DFT results

HSE06 hybrid DFT gives As incorporated on the Ge sublattice (4-fold site) in IrBaGe3 (space group I4mm) (sublattice concentration 1/15) a substitution energy of -0.4 eV.
DFT (PBEsol) gives Ca incorporated on the Ba sublattice in AuSrBa2 (space group P4/mmm) (sublattice concentration 1/16) a substitution energy of 0.1 eV.
DFT (PBEsol) predicts that B incorporated on the P sublattice in chalcopyrite-type CuPN2 (sublattice concentration 1/8) has a substitution energy of 0.1 eV.
DFT (PBEsol) predicts that Zn incorporated on the Ag sublattice in AgSrSi (space group I-4m2) (sublattice concentration 1/10) has a substitution energy of -0.2 eV.
r2SCAN+SOC predicts that Sc incorporated on the Ta sublattice in TaTi6SiC4 (space group P-6m2) (sublattice concentration 1/4) has a substitution energy of -0.1 eV.
DFT (PBEsol) gives Hf incorporated on the Eu sublattice in Ag5Eu (space group P6/mmm) (sublattice concentration 1/6) (remark: doubtful) a substitution energy of 2.5 eV.
DFT (PBEsol) predicts that Re incorporated on the Sr sublattice (8-fold site) in HfSrO3 (space group Cmcm) (sublattice concentration 1/8) (remark: doubtful: the cell's symmetry or starting geometry may have kept it from a lower structure) has a substitution energy of 9.7 eV.
DFT (PBEsol) gives Co incorporated on the Ni sublattice (12-fold site) in Ni9CeSi2 (space group I41/amd) (sublattice concentration 1/18) a substitution energy of 0.2 eV.
r2SCAN meta-GGA gives Si substituting for Zn in chalcopyrite ZnGeP2 (space group I-42d) (1 in 8) (remark: doubtful) a substitution energy of 2.2 eV.
DFT (PBEsol) predicts that V substituting for Mo (site 2 of 2) in NaMoO2 (space group P-1) (1 in 8) has a substitution energy of -0.9 eV.
PET-OMAD-S (machine-learned potential) gives Pb incorporated on the Bi sublattice in BiZnTi6 (space group Pm-3) (sublattice concentration 1/4) a substitution energy of 0.3 eV.
DFT (PBEsol) gives Li substituting for Co (site 1 of 2) in Co2Si (space group Pnma) (1 in 16) a substitution energy of 0.3 eV.